DFT results

the SiH3 adsorbate on the Si termination of TiSi2(111) (C54 structure) with an existing iodine adlayer of 6.6 atoms nm⁻² (1.36 nm² cell) was studied in rev-vdW-DF2 (remark: this method missed its lab check on clean surfaces; the surface itself rearranges), where its formation energy relative to SiH4(g) and H2(g) equals 0.07 eV and its ΔE_ads relative to the clean surface (positive = weaker adsorption) equals 0.47 eV.

Al(CH3)2Cp adsorbed on Al/Cu-terminated θ-CuAl2(101) was studied in RPBE//rev-vdW-DF2 (remark: the same calculation in rev-vdW-DF2 missed its lab check), where its formation energy (against Al(CH3)2Cp(g)) equals -0.04 eV and its formation energy relative to Al(s), CH4(g) and H2(g) equals 7.78 eV.

Within r2SCAN+rVV10//rev-vdW-DF2, Al(dmap) adsorbed on Al/Cu-terminated η2-CuAl(001) (axes b < c < a) (dmap: 1-dimethylamino-2-propoxide) (remark: the same calculation in rev-vdW-DF2 missed its lab check) is found to have a formation energy with Al(s), CH4(g), H2O(g), NH3(g) and H2(g) as reference species of 2.45 eV.

Within rev-vdW-DF2, CH adsorbed on Ir(100) (remark: this method missed its lab check) is found to have a formation energy relative to CH4(g) and H2(g) of 0.16 eV.

Within r2SCAN+rVV10//rev-vdW-DF2, SiH2Cl adsorbed on Ni-terminated δ-Ni2Si(100) (axes b < a < c) precovered with 22.9 Ni per nm² (1.05 nm² cell) (remark: the same calculation in rev-vdW-DF2 missed its lab check on clean surfaces; may include the slab's own magnetism) is found to have a formation energy referenced to gas-phase SiH4, HCl and H2 of -3.43 eV and a ΔE_ads relative to the clean surface (positive = weaker adsorption) of -0.37 eV.

W(CO)3 adsorbed on W(110) was studied in optB88-vdW//rev-vdW-DF2 (remark: the same calculation in rev-vdW-DF2 missed its lab check), where its reaction energy to form it from solid tungsten and gaseous CH4, H2O and H2 equals 2.49 eV.

Within rev-vdW-DF2, CH2 adsorbed on Ru(0001) precovered with 3.1 Me-amd per nm² (1.59 nm² cell, Me-amd: N,N'-dimethylacetamidinate) (remark: this method missed its lab check on clean surfaces) is found to have a formation energy relative to CH4(g) and H2(g) of 0.63 eV.

an In vacancy near the interface of pseudomorphic In0.5Ga0.5As on InP(001) (5.1 Å into the In0.5Ga0.5As from interface 1, at a site bonded to 4 As, Fermi level at the VBM of In0.5Ga0.5As, against tetragonal In) was studied in DFT-HSE06 (remark: one site in one model; a hybrid's energy for a metal is a doubtful reference; not checked against measurements), where its formation energy (q = -1) equals 3.95 eV, its formation energy (q = -2) equals 4.29 eV and its formation energy (q = -3) equals 4.87 eV.

Within optB88-vdW//rev-vdW-DF2, AlF2 on Al/Ru-terminated RuAl(110) (remark: the same calculation in rev-vdW-DF2 missed its lab check) is found to have a formation energy relative to Al(s), HF(g) and H2(g) of -4.36 eV.

the H interstitial near the amorphous SiO2/monolayer MoS2 interface (0.4 Å into the monolayer MoS2 from interface 1, bonded to 1 O at charge +1, bonded to 1 S at charge -1, Fermi level at the VBM of monolayer MoS2, against H2 molecules) was studied in HSE06+D3(BJ) (remark: one site in one model; its depth differs with its charge; not checked against measurements), where its formation energy (q = +1) equals -0.06 eV.

V_O defect in amorphous In-Sn oxide, In/Sn = 9/1 (mean over sites, Fermi level at the conduction band minimum, against ½O2) was studied in DFT-HSE06 (remark: a learned potential made the glass; not checked against measurements), where its defect formation energy, q = +2 equals 1.61 eV.

Within DFT-HSE06, oxygen vacancy point defect in non-crystalline InGaZnO4 (mean over 3 sites with 1 In + 1 Ga + 2 Zn around the O site, Fermi level at the conduction band minimum, against ½O2) (remark: a learned potential made the glass; not checked against measurements) is found to have a defect formation energy, q = +2 of 2.91 eV.

a Ge monovacancy near the interface between Al2O3 and Ge(001) (7.6 Å into the Ge from interface 1, the upper (001) face of Ge against Al2O3, at a site bonded to 4 Ge, Fermi level at the VBM of Ge, against Ge) was studied in DFT-r2SCAN (remark: one site in one model; includes a wider rearrangement of the stack; a nearby site is lower; a lower state of another sort isn't counted; not checked against measurements), where its formation energy (q = -4) equals 3.54 eV.

Zr(cyclo[CCHCHCHCH])Cl3 adsorbed on Si-terminated ZrSi2(021) (axes c < a < b) was studied in rev-vdW-DF2 (remark: this method missed its lab check), where its reaction energy to form it from solid zirconium and gaseous CH4, HCl and H2 equals -0.79 eV.

Within HISS, V_N defect in the interface region of Al2SiO5 on GaN(0001) (6.2 Å into the GaN from interface 2, the N face, (000-1), of GaN against Al2SiO5, at a site bonded to 4 Ga, Fermi level at the VBM of GaN, against N2 molecules) (remark: one site in one model; not checked against measurements) is found to have a formation energy (q = +3) of -0.50 eV, a formation energy (q = +2) of 0.38 eV, a formation energy (q = +1) of 1.13 eV, a formation energy (q = 0) of 4.61 eV and a formation energy (q = -1) of 8.16 eV.

Within optB88-vdW//rev-vdW-DF2, SiH3SiH2SiH2 adsorbed on Si-terminated CoSi2(111) precovered with 2.7 Me-amd per nm² (1.49 nm² cell, Me-amd: N,N'-dimethylacetamidinate) (remark: the same calculation in rev-vdW-DF2 missed its lab check on clean surfaces; the layer has a lower arrangement that the search missed) is found to have a formation energy relative to SiH4(g) and H2(g) of -1.00 eV.

Within optB88-vdW//rev-vdW-DF2, the Si-terminated HfSi(210) slab with SiBrI2 adsorbed (bulk axes b < c < a) (remark: the same calculation in rev-vdW-DF2 missed its lab check; some starts fell apart, so it may be short-lived) is found to have a reaction energy of formation from gaseous HBr, SiH4, HI and H2 of -4.75 eV.

C2H5 on CH2CHCH2/Rh(111) at a precoverage of 3.0 CH2CHCH2/nm² (1.01 nm² cell) was studied in RPBE//rev-vdW-DF2 (remark: the same calculation in rev-vdW-DF2 missed its lab check on clean surfaces), where its formation energy relative to CH4(g) and H2(g) equals 2.18 eV and its ΔE_ads relative to the clean surface (positive = weaker adsorption) equals 0.43 eV.

Al(N(CH3)2)3Cl on an Al-terminated D0₂₃-ZrAl3(110) slab was studied in r2SCAN+rVV10//rev-vdW-DF2 (remark: the same calculation in rev-vdW-DF2 missed its lab check), where its formation energy with Al(s), CH4(g), NH3(g), HCl(g) and H2(g) as reference species equals 1.14 eV.

Within rev-vdW-DF2, Co(CO) adsorbed on Al/Co-terminated CoAl(110) precovered with 13.2 Al per nm² (0.91 nm² cell) (remark: this method missed its lab check on clean surfaces) is found to have a reaction energy to form it from solid cobalt and gaseous CH4, H2O and H2 of -0.31 eV and a ΔE_ads relative to the clean surface (positive = weaker adsorption) of -2.25 eV.

a-In-Si-O (In:Si = 14:1) containing an H_i defect (mean over 3 sites with 1 In around the site, Fermi level at the conduction band minimum, against ½H2) was studied in DFT-HSE06 (remark: a learned potential made the glass; not checked against measurements), where its E_f (q = -1, hydride only at q = -1) equals 1.40 eV.

adsorbed Ni(PF3)2 on Al-terminated Ni2Al3(10-11) was studied in rev-vdW-DF2 (remark: this method missed its lab check), where its reaction energy to form it from solid nickel and gaseous HF, PH3 and H2 equals -5.94 eV.

Within DFT-r2SCAN, V_Ga near the interface of Al2O3 with the As-terminated (001) face of In0.5Ga0.5As (8.3 Å into the In0.5Ga0.5As from interface 1, the upper As-terminated (001) face of In0.5Ga0.5As against Al2O3, at a site bonded to 4 As, Fermi level at the VBM of In0.5Ga0.5As, against α-Ga) (remark: one site in one model; the defect moves or rebonds away from this site; not checked against measurements) is found to have a formation energy (q = 0) of 3.33 eV.

HfCp(NH)Cl2 adsorbed on Hf/N-terminated HfN(100) was studied in r2SCAN+rVV10//rev-vdW-DF2 (remark: the same calculation in rev-vdW-DF2 missed its lab check), where its formation energy with Hf(s), CH4(g), HCl(g), NH3(g) and H2(g) as reference species equals -2.25 eV.

Within DFT-HSE06, oxygen interstitial near the heterointerface of an amorphous HfO2 film on amorphous Al2O3 (1.5 Å into the amorphous Al2O3 from interface 1, bonded to 2 O at charge +2, bonded to 2 Al + 1 Hf at charge -2, Fermi level at the VBM of amorphous HfO2, against O2 molecules) (remark: one site in one model; not converged with the cell's size; not checked against measurements) is found to have a formation energy (q = -1) of 3.08 eV and a formation energy (q = -2) of 4.34 eV.

Within DFT-r2SCAN, interstitial boron near the Si4O5N2/Si(001) heterointerface (0.5 Å into the amorphous Si4O5N2 from interface 2, bonded to 1 O + 2 Si at charge +1, bonded to 1 N + 1 O + 1 Si at charge -1, Fermi level at the VBM of Si, against α-rhombohedral B) (remark: one site in one model; includes a wider rearrangement of the stack; not checked against measurements) is found to have a formation energy (q = -1) of 3.28 eV.

Within HISS, oxygen interstitial near the heterointerface of an amorphous HfO2 film on amorphous In2O3 (2.3 Å into the amorphous In2O3 from interface 2, bonded to 1 In + 1 O at charge +2, bonded to 3 In at charge -2, Fermi level at the VBM of amorphous In2O3, against O2 molecules) (remark: one site in one model; the defect moves or rebonds away from this site; not converged with the cell's size; its depth differs with its charge; not checked against measurements) is found to have a formation energy (q = -1) of 3.92 eV and a formation energy (q = -2) of 6.02 eV.

Within DFT-HSE06, a P vacancy near the interface of Al2O3 on In-terminated InP(001) (8.0 Å into the InP from interface 1, the upper cation-terminated (001) face of InP against Al2O3, at a site bonded to 4 In, Fermi level at the VBM of InP, against black P) (remark: one site in one model; not checked against measurements) is found to have a formation energy (q = +1) of 1.92 eV, a formation energy (q = 0) of 3.03 eV and a formation energy (q = -1) of 4.02 eV.

C_i defect near the interface of nitrided SiO2 on the (11-20) face of 4H-SiC (0.1 Å into the amorphous SiO2 from interface 2, bonded to 1 H + 1 N + 1 Si at charge +2, bonded to 1 O + 2 Si at charge -2, Fermi level at the VBM of 4H-SiC, against graphite) was studied in DFT-r2SCAN (remark: one site in one model; the defect moves or rebonds away from this site; not checked against measurements), where its formation energy (q = +2) equals 3.67 eV, its formation energy (q = +1) equals 3.43 eV and its formation energy (q = 0) equals 3.35 eV.

a-In-Ta-O (In:Ta = 5:1) containing an H_i defect (mean over sites, Fermi level at the conduction band minimum, against ½H2) was studied in DFT-r2SCAN (remark: a learned potential made the glass; not checked against measurements; single trapped electrons weren't searched, and may be lower in hybrids; some of its traps are shallow in r2SCAN, and may ionise in a larger cell), where its defect formation energy, q = -1 equals 0.64 eV.

EtCp adsorbed on Si-terminated NiSi2(111) precovered with 13.0 Si per nm² (1.15 nm² cell) was studied in RPBE//rev-vdW-DF2 (remark: the same calculation in rev-vdW-DF2 missed its lab check on clean surfaces), where its formation energy relative to CH4(g) and H2(g) equals 8.35 eV and its ΔE_ads relative to the clean surface (positive = weaker adsorption) equals 0.32 eV.

CH2 on CO/Mo(110) at a precoverage of 12.5 CO/nm² (1.12 nm² cell) was studied in rev-vdW-DF2 (remark: this method missed its lab check on clean surfaces), where its formation energy relative to CH4(g) and H2(g) equals 0.97 eV and its ΔE_ads relative to the clean surface (positive = weaker adsorption) equals 0.73 eV.